## polar o-phase of HfO2 (Pca2₁), (001) layer biaxially strained by -3%
r2SCAN+rVV10 results
mean Bader charge of Hf: 2.72 e
mean Bader charge of O: -1.36 e

## Hf0.5Zr0.5O2 in the tetragonal P42/nmc phase, on a (011) polar-phase template at -3% epitaxial strain, in its own energetically favored orientation, one Hf16Zr16O64 quasirandom configuration
r2SCAN+rVV10 results
remark: the tetragonal cell is distorted, and is tetragonal only on average
mean Bader charge of Hf: 2.72 e
mean Bader charge of Zr: 2.69 e
mean Bader charge of O: -1.35 e